Simulation summary

Formula & Space group & Case & Functional & Remark & Result \\
\hline
ZnInGaO4 & R3m & vacancy on O's site, ordered model, (1 Zn + 3 In)-coordinated O site, charge +2, no free-carrier scattering, 1e20 defects/cm³, 300 K, relaxation-time approximation & PBEsol (partly with r2SCAN force constants) + T-matrix and Boltzmann transport & the same calculation in r2SCAN missed its lab check on dopants that give free carriers; the defect's scattering is probably a little low; the real, disordered material conducts heat much less well; a lower structure may have been missed; this charge state may not be the stable one & phonon mean-free-path threshold below which 50% of heat conduction occurs 200 nm \\
amorphous In-Ga-Zn-O (In:Ga:Zn = 1:4:1) & - & Ga atom (neighbours O at 1.84, 1.90, 1.96 and 1.96 Å; H at 1.70 Å; nearest metal Ga at 3.20 Å; 1.7 Å from the defect) at interstitial H (charge -1; as H on metal; nearest metals Ga at 1.7 Å, Ga at 1.8 Å, Ga at 2.7 Å, Ga at 2.9 Å and Zn at 3.2 Å) & r2SCAN ΔSCF & not checked against measurements; a learned potential made the glass; usually not the lowest form at this charge; without the cell's charged background, about 0.2 eV higher per unit of positive charge & ΔBE(Ga 2p) relative to the Ga mean in the defect-free film -0.52 eV \\
sapphire (aluminum(III) oxide) & - & Ca_Al-F_O, charge -2, atom: F with 2 Al at 1.79 to 2.02 Å, 1 Ca at 2.18 Å and 4 O at 2.19 to 2.33 Å, part of the defect & HSE06 ΔSCF on r2SCAN geometries & such values missed their lab check, which had only other elements & F 1s BE shift referenced to the fluorine-on-oxygen defect with charge +1 -4.28 eV \\
SiN(CH3)2 adsorbed on Ni/Si-terminated NiSi(010) (axes b < a < c) & - & - & RPBE//rev-vdW-DF2 & the same calculation in rev-vdW-DF2 missed its lab check & reaction energy of formation from gaseous CH4, NH3, SiH4 and H2 1.60 eV \\
amorphous Ga-Zn oxide (Ga:Zn = 2:1) & - & Zn atom (bonded to 4 O; 3.94 Å from the defect) at interstitial H (charge -1; as a hydroxyl; nearest metals Zn at 2.3 Å, Ga at 2.4 Å, Ga at 2.5 Å, Zn at 2.6 Å and Ga at 3.3 Å) & r²SCAN & such values missed their lab check; a learned potential made the glass; it may ionize in a larger cell; metals trap two of the electrons; the sign means little, as η is near 1 & ⁶⁷Zn quadrupole coupling C_Q (eQV_zz/h) 8.8 MHz; η_Q 0.95 \\
H2O2 on Rh(111) with 1.3 hfac nm⁻² preadsorbed & - & 1.57 nm² cell, hfac: hexafluoroacetylacetonate & RPBE//rev-vdW-DF2 & the same calculation in rev-vdW-DF2 missed its lab check on clean surfaces; an adsorbed state may be short-lived & E_ads (negative if bound) -0.32 eV \\
Ga vacancy with added H near the interface of Si3N4 on the polar faces of Al0.25Ga0.75N & - & within Al0.25Ga0.75N at 3.2 Å from interface 1, formed by Si3N4 and the metal-polar (0001) surface of Al0.25Ga0.75N & HSE & one site in one model; not checked against measurements & energy gain on capture of a free H atom (positive if bound) without change of the charge state 0 4.89 eV; energy gain on capture of a free H atom (positive if bound) without change of the charge state -1 5.03 eV; energy gain on capture of a free H atom (positive if bound) without change of the charge state -2 5.03 eV; E_b vs. free H atom (E_F = E_v + E_g/2 in Al0.25Ga0.75N, > 0 if bound) 5.03 eV; binding energy relative to an isolated H atom with the Fermi level at the conduction band minimum of Al0.25Ga0.75N (positive = bound) 3.68 eV \\
rs-ZnO with 25 cation% Li and 25 cation% In & - & 0 GPa, Zn24Li12In12O48 quasirandom supercell, single configuration & HSE06 on r2SCAN+rVV10 geometries & the same calculation in r2SCAN+rVV10 missed its lab check & E − E_wz 18.4 meV per formula unit \\
gallium mononitride & - & Ca_Ga-Fe_Ga, charge +1, spin 5/2, about Cs symmetry, nucleus: Fe with 4 N at 1.83 to 1.94 Å, part of the defect and with the most spin & HSE & transition-metal guests' couplings missed their lab check; the ground state is unsure; the orbital term is left out, and may be large & ⁵⁷Fe isotropic HFC constant -11.0 MHz; ⁵⁷Fe dipolar hyperfine parameter A_dip (A∥ = A_iso + 2A_dip) -1.17 MHz \\
Sn in place of one Si atom in the top plane of the Si/Ti-terminated TiSi(210) surface & - & axes b < c < a & rev-vdW-DF2 & run without spin, though it may be magnetic & vertical position of Sn above the clean surface's outermost atoms 0.45 Å; distance of Sn from the ideal lattice position 0.45 Å; Sn–Si nearest-neighbour distance 2.62 Å; Sn–Ti nearest-neighbour distance 2.73 Å; QTAIM charge of Sn -0.78 e; greatest distance moved by a host atom 0.11 Å \\
a-Ga2O3 & - & O atom (bonded to 3 Ga; 3.63 Å from the defect) at an O vacancy with one H 2.3 Å away (charge -1; as H on metal; the missing O was bonded to 3 Ga; the metals nearest to the vacant site are Ga at 1.0 Å, Ga at 1.7 Å, Ga at 3.0 Å, Ga at 3.5 Å and Ga at 3.6 Å) & r²SCAN & not checked against measurements; a learned potential made the glass; metals trap two of the electrons; includes a lasting rearrangement of the glass; without the cell's charged background, about 0.2 eV higher per unit of positive charge; with the core hole its sign may differ & O 1s BE shift (initial state only) vs. mean O BE of the defect-free film 0.39 eV; O 1s binding energy shift in the initial-state approximation, relative to the same atom without the defect 0.02 eV \\
additional Ar atom in a-TiSi & - & in one cell, at the highest saddle of the easiest endless path, with nearby atoms Ti 2.34, Ti 2.40, Ti 2.45, Si 2.68 Å away, without zero-point energy & r²SCAN & not checked against measurements; a site's energy may be too low, if the glass itself settled; a most stable site has a host atom moved to another place, and a lower one may have been missed; the chain of hops may not join up in DFT; for H in metallic glasses such barriers are mostly above the measured ones; a learned potential made the glass & E_a for diffusion 3.12 eV \\
atomic N on the Si-terminated C49-TiSi2(021) surface & - & axes a < c < b, 1.2 N atoms/nm², most stable site & r2SCAN+rVV10 on rescaled rev-vdW-DF2 geometries & the same calculation in rev-vdW-DF2 missed its lab check on pure metals; the real surface would probably be partly covered by its own adatoms & nitrogen adsorption energy ΔE_ads referenced to NH3(g) − 3/2 H2(g) (negative values are exothermic) -0.38 eV \\
H out-diffusion at Si-terminated ZrSi2(021) & - & axes c < a < b, 1.6 H atoms/nm², from its most stable site up to 2.58 Å deep to that on the surface, no tunneling & r2SCAN+rVV10 + harmonic transition-state theory on rescaled rev-vdW-DF2 geometries and vibrations & not checked against measurements; almost no barrier, so only a formal rate & log10 of the rate coefficient in 1/s at 200 °C 12.9; log10 of the rate coefficient in 1/s at 300 °C 12.9; log10 of the rate coefficient in 1/s at 400 °C 12.9 \\
NiAl & Pm-3m & randomly placed Re atoms on Ni sites, 2.8 per 100 lattice sites, or 6% of the Ni sites & r2SCAN on PBEsol geometries & - & approximate Ni share of the projected DOS at the Fermi level 85 %; approximate Al share of the projected DOS at the Fermi level 8 %; approximate Re share of the projected DOS at the Fermi level 7 % \\
4H-carborundum & - & boron on the silicon site complexed with vanadium on the silicon site, 4H polytype, charge -1, spin 1/2, on the hexagonal site of Si and the quasi-cubic site of Si, about C1 symmetry, nucleus: Si with 4 C at 1.88 to 1.90 Å, 3.01 Å from the atom with the most spin & DD-PBE0 on HSE06 geometries & - & atomic spin population (Voronoi partitioning) 0.006 electrons \\
the reaction PtF6* + Al* → PtF5* + AlF* on Pt(111) & - & - & harmonic transition-state theory on r2SCAN+rVV10//rev-vdW-DF2 & the same calculation in rev-vdW-DF2 missed its lab check on barriers; no saddle was found on the path & 300 °C reverse rate constant per site at unit coverages, log10(k/s⁻¹) -16.0 \\
V_N defect in the interface region of HfO2 on GaN(0001) & - & 1.5 Å into the GaN from interface 1, the Ga face, (0001), of GaN against HfO2, total charge +2, reaction: H in the N vacancy → the vacancy + H on a nearby anion & r2SCAN + transition-state theory with a kT/h prefactor & one path at one site in one model; an end point may not be fully relaxed; the reactants have a lower arrangement; not checked against measurements & lg(k_f/s⁻¹), ZPE-corrected, at 125 °C -10.7; lg(k_f/s⁻¹), ZPE-corrected, at 400 °C -0.8 \\
C2H4 adsorbed on hydroxylated monoclinic HfO2(-111), with 2.3 terminal OH, 2.3 bridging OH and 2.3 H2O per nm² & - & undissociated, 0.76 molecules/nm² & rev-vdW-DF2//r2SCAN+rVV10 & not checked against measurements & adsorption energy E_ads (negative = exothermic) -0.34 eV \\
bare tetragonal SrTiO3(001), TiO2-ended, after 5.0 O per nm² were each replaced by 2 Br & - & A = 1.21 nm² per surface cell & r2SCAN+rVV10 & a rebuilt layer, which a real surface needn't reach & mean QTAIM (Bader) atomic charge in the starting surface, surface Sr subsequently bonded to 1 added Br 1.62 e; final-state mean Bader charge of surface strontium bonded to 1 added Br 1.61 e; initial mean bond distance to back-bonded O neighbours, intact bonds, for surface Sr that takes up 1 added Br 2.694 Å; mean bond distance from surface Sr carrying 1 added Br to its back-bonded O neighbors, intact bonds, after modification 2.753 Å \\
ordered Hf0.5Zr0.5O2 & #7 & Co_Hf defect, polar orthorhombic phase, Hf and Zr in alternate (001) planes, charge -3, spin 1, about C1 symmetry, nucleus: Hf with 8 O at 2.03 to 2.88 Å, 4.7 Å from the atom with the most spin & HSE & hardly checked against measurements for such a metal; the isotropic part lacks core polarization & ¹⁷⁷Hf principal hyperfine coupling constant (smallest in magnitude) -0.63 MHz; ¹⁷⁷Hf principal hyperfine coupling constant (middle by magnitude) -0.73 MHz; largest-magnitude principal value of the ¹⁷⁷Hf hyperfine tensor -0.77 MHz \\
m-zirconium(IV) oxide & - & Ca_Zr-Ti_Zr, energetically preferred configuration in each charge state & DD-r2SCAN & the pair may not be bound; the supercell may bias an open shell's anisotropy; not checked against measurements & biaxial strain coefficient of the formation energy ((001) plane, tensile strain positive) in charge state -3, Fermi energy at the valence-band maximum -197 meV/%; strain derivative of the defect formation energy under uniaxial tension along [100], charge state -3, Fermi level at the VBM -164 meV/% \\
alpha-quartz silicon(IV) oxide & - & Al_Si-N_O, energetically preferred configuration in each charge state & r²SCAN & the supercell may bias an open shell's anisotropy; depends on the cell's size; not checked against measurements & lowest principal elastic dipole moment at charge +1 and E_F = E_v (positive sign: defect expands the lattice) -20.4 eV; P_2 (principal elastic dipole components ordered P_1 ≤ P_2 ≤ P_3, positive = expansive), q = +1, E_F = E_VBM 6.7 eV; maximum eigenvalue of the elastic dipole tensor P_ij for q = +1 and E_F = E_VBM (positive = expansive) 10.4 eV \\
BN & F-43m & interstitial H next to interstitial H, charge 0, C3v symmetry, local vibrational mode: the highest of 3, mainly a stretch of N-H & r²SCAN & - & ν_harm 3814 cm^-1; harmonic frequency with both H atoms of the defect replaced by D 2767 cm^-1; harmonic LVM frequency for ¹⁵N instead of ¹⁴N at one nitrogen located 0.99 Å from the defect hydrogen 3808 cm^-1 \\
non-crystalline Ga-Zn oxide of metal composition Ga:Zn = 1:5 & - & Zn atom (bonded to 4 O at 1.93 to 2.01 Å), pristine, quenched model 7 & HSE06 on r2SCAN geometries & such values missed their lab check; a learned potential made the glass & ⁶⁷Zn quadrupole coupling C_Q (eQV_zz/h) 27.6 MHz \\
rutile GeO2 & P42/mnm & Y on Ge's site, charge 0, spin 1/2, about Cs symmetry, nucleus: Y with 8 O at 2.05 to 3.02 Å, part of the defect, 2.3 Å from the atom with the most spin & HSE & the isotropic part lacks core polarization & isotropic hyperfine constant a of yttrium-89 4.37 MHz; anisotropic ⁸⁹Y hyperfine parameter b (A∥ = a + 2b) 0.25 MHz \\
amorphous In-Ga-Zn-O (In:Ga:Zn = 1:3:2) & - & interstitial H (charge 0; as H on metal; nearest metals Zn at 1.9 Å, Zn at 2.5 Å, Ga at 2.5 Å, Zn at 2.7 Å and Ga at 3.0 Å) & HSE & not checked against measurements; a learned potential made the glass; the structure isn't a minimum in HSE06 & formation energy of this charge state above the mean of its two neighbours, positive if never stable, hydride only at -1 2.01 eV \\
Co interstitial in a-Na2Si2O5 & - & q = +1, average of the lowest-energy sites of the cells & r²SCAN & this method missed its lab check; a learned potential made the glass & d_min(Co–X), X = any neighbouring atom 1.90 Å \\
a single Zn adatom on bare GaAs(110) & - & - & transition-state theory on r2SCAN+rVV10 & this method missed its lab check on barriers; a lower route may have been missed & site-to-site jump frequency per path along the easiest direction at 25 °C 98 s⁻¹; site-to-site jump frequency per path along the easiest direction at 100 °C 13000 s⁻¹; site-to-site jump frequency per path along the easiest direction at 250 °C 3.4e+06 s⁻¹; site-to-site jump frequency per path along the easiest direction at 400 °C 7.5e+07 s⁻¹ \\
rhodium monosilicide & #62 & Os_Rh defect & RPBE on r2SCAN geometries & not checked against measurements & dissolution energy of Os with elemental bulk Os and Rh as reference states 1.01 eV \\
RuSi & Pm-3m & Sb migration by the vacancy mechanism, on Si's site, paired with a vacancy of Si & r²SCAN & - & QTAIM (Bader) net atomic charge of Sb at the saddle point 0.69 e; local magnetic moment on Sb in the transition state 0 Bohr magnetons; relaxation volume at the saddle point 10.5 Å³; minimum Sb-Ru distance at the transition state 2.37 Å; minimum Sb-Si distance at the transition state 2.99 Å \\
zircon-type hafnium(IV) silicate & - & Si_Hf-Si_Hf, charge +2, C1 symmetry, local vibrational mode: the 2nd highest of 4 found about its light atoms, in a phonon gap & RPBE at r2SCAN's lattice & its lab check passed, but had no case like this; further local modes may be missing & ν_harm 723 cm^-1 \\